{"compound": "barium strontium palladium oxide (BaSrPdO₄)", "space_group": "I4mm", "method": "DFT-r2SCAN", "Re εr at 633 nm wavelength": 2.0, "dielectric loss factor ε″ at 633 nm wavelength": 2.7}
{"compound": "cadmium cobalt bromide (Cd₂CoBr₆)", "space_group": "P-31m", "method": "r²SCAN+U+rVV10", "E_hull [meV per atom]": 9, "theoretical density [g cm⁻³]": 5.11}
{"compound": "intermetallic MnNi₄Sn", "space_group": "C2/m", "method": "DFT-r2SCAN", "elastic stiffness constant C44 [GPa]": 104, "elastic stiffness constant C55 [GPa]": 62.9, "elastic stiffness constant C66 [GPa]": 105, "elastic stiffness constant C15 [GPa]": 29.2, "elastic stiffness constant C25 [GPa]": -1.1, "elastic stiffness constant C35 [GPa]": -16.0}
{"compound": "CrGe2", "space_group": "Pnma", "method": "DFT-r2SCAN", "Fermi-level density of states [per eV per atom]": 0.32}
{"compound": "cobalt selenide (Co₃Se₈)", "space_group": "R-3", "method": "DFT-r2SCAN", "formation energy [eV/atom]": -0.26}
{"compound": "B12 Ca1 H12", "space_group": "C2/c", "method": "DFT-r2SCAN", "number of electrons in occupied 2p states per B atom": 2.4, "occupied B 2p band center relative to the valence band maximum [eV]": -2.40, "number of electrons in occupied 1s states per H atom": 1.0, "occupied H 1s band center relative to the valence band maximum [eV]": -2.59}
{"compound": "O1 S2 Yb2", "space_group": "P2₁/c", "method": "DFT-r2SCAN", "V/N [Å3/atom]": 18.6}
{"compound": "As3 Bi4 Te1", "space_group": "Pm", "method": "r²SCAN+rVV10", "Drude plasma frequency [eV]": 4.41, "√⟨v_F²⟩ [×10⁵ m/s]": 7.55, "bulk resistivity × electron mean free path [×10⁻¹⁶ Ω m²]": 21.2, "lowest Drude plasma frequency [eV]": 3.82, "largest intraband plasma frequency [eV]": 5.39, "ρ0λ along the best axis [×10⁻¹⁶ Ω m²]": 15.3}
{"compound": "intermetallic Nb₂Au", "space_group": "I4/mmm", "method": "DFT-r2SCAN", "unscreened Drude plasma frequency ħω_p [eV]": 6.05, "lowest bare plasma energy over all polarisations [eV]": 5.47, "first (lowest) plasmon energy [eV]": 14.64, "localized surface plasmon resonance quality factor −ε1/ε2 at 633 nm": 0.21, "solar-weighted absorptance of an optically thick sample [%]": 35, "visible light transmission (VLT) through a 10 nm film [%]": 17}
{"compound": "RbLi6IrO6", "space_group": "R-3m", "method": "DFT-r2SCAN", "magnitude of the Ir spin magnetic moment with spin-orbit coupling [Bohr magnetons]": 0.78, "magnitude of the O spin magnetic moment with spin-orbit coupling [Bohr magnetons]": 0.08}
{"compound": "Na2CdBr4", "space_group": "Cmmm", "method": "r²SCAN+rVV10", "V/N [Å3/atom]": 28.2}
{"compound": "Ca3Y2UAs6", "space_group": "C2/m", "method": "r²SCAN+rVV10 shifted to the HSE06 gap", "theoretical optical absorption onset relative to Eg [eV]": 0.03, "threshold energy for direct absorption of 10 per micrometer [eV]": 1.73, "589 nm absorption coefficient due to k-conserving transitions [per μm]": 29, "photovoltaic efficiency limit of a 0.5 μm film from direct optical transitions [%]": 32.1}
{"compound": "sodium manganese indium chloride (NaMnInCl₄)", "space_group": "P2₁/m", "method": "DFT-HSE06", "theoretical bandgap energy [eV]": 4.21}
{"compound": "palladium germanide (Pd₂Ge₃)", "space_group": "Pnma", "method": "DFT-r2SCAN", "avg. Bader vol. (Pd) [Å3]": 17.7, "avg. Bader vol. (Ge) [Å3]": 16.9}
{"compound": "intermetallic CaYPd₄Ga₂", "space_group": "P-6m2", "method": "DFT-r2SCAN", "number of electrons in occupied 4d states per Y atom": 1.9, "band center ε_4d − EF of occupied Y states [eV]": -2.71, "number of electrons in occupied 4d states per Pd atom": 9.4, "band center ε_4d − EF of occupied Pd states [eV]": -3.30, "number of electrons in occupied 4s states per Ga atom": 1.3, "band center ε_4s − EF of occupied Ga states [eV]": -6.68}
{"compound": "thallium magnesium nickel fluoride (Tl₃Mg₂NiF₉)", "space_group": "P-3m1", "method": "r²SCAN+U", "conduction-band effective mass parallel to the ab plane [mₑ]": 5.7, "electron mass parallel to the c-axis [mₑ]": 18}
{"compound": "yttrium gallium silicide (YGaSi)", "space_group": "I4₁md", "method": "DFT-r2SCAN", "ρλ along the worst axis [×10⁻¹⁶ Ω m²]": 68.0}
{"compound": "Si1 Te4 Zn2", "space_group": "I-42m", "method": "r²SCAN+rVV10", "conduction-band effective mass parallel to the ab plane [mₑ]": 0.59, "electron mass parallel to the c-axis [mₑ]": 0.60}
{"compound": "Ba2 La1 O6 Sb1", "space_group": "C2/m", "method": "r²SCAN shifted to the HSE06 gap", "refractive index (589 nm, nearly ⊥ bc plane)": 1.97, "refractive index for 589 nm light polarised parallel to the b-axis": 1.97, "refractive index at 9° from [001] at a wavelength of 589 nm": 1.98}
{"compound": "intermetallic Ca₂MgPd₄Ga₃", "space_group": "P-4m2", "method": "DFT-r2SCAN", "EFG Vzz (Ca) [×10²¹ V/m²]": 1.13, "EFG asymmetry (Ca)": 0.10, "magnitude of the Ca quadrupole coupling constant [MHz]": 1.11, "highest NQR transition frequency for Ca [MHz]": 0.239}
{"compound": "intermetallic BaMg₉Al₃", "space_group": "C2/m", "method": "DFT-r2SCAN", "elastic stiffness constant C46 [GPa]": 0.7}
{"compound": "intermetallic Mg₄In₃Bi", "space_group": "Pmma", "method": "DFT-r2SCAN", "average partial charge on magnesium by Bader partitioning [e]": 1.40, "average partial charge on indium by Bader partitioning [e]": -1.36, "average partial charge on bismuth by Bader partitioning [e]": -1.51}
{"compound": "strontium calcium iodide (SrCa₂I₆)", "space_group": "C2/m", "method": "DFT-HSE06", "theoretical bandgap energy [eV]": 4.51}
{"compound": "Ag2 O11 Te4", "space_group": "P-1", "method": "r²SCAN+SOC", "r²SCAN bandgap including SOC [eV]": 1.82}